Computed values

Hf<sub>2</sub>TiRu<sub>3</sub>Fe<sub>3</sub>Sn<sub>3</sub> in Imm2
functional: PBEsol
density of states within about 0.4 eV of the Fermi level: 0.375 states/eV per atom
shear modulus (Hill average): 109.8 GPa
Young's modulus (Hill average): 280.4 GPa
Poisson's ratio (Hill average): 0.277
longitudinal speed of sound in a polycrystal: 5.596 km/s
transverse speed of sound in a polycrystal: 3.109 km/s

Rh6CuNiAl4 in I4/mmm
functional: r2SCAN
density of states within about 0.4 eV of the Fermi level: 0.505 states/eV per atom
spin polarisation near the Fermi level: -26.07 %
largest spin moment on one atom: 1.157 μB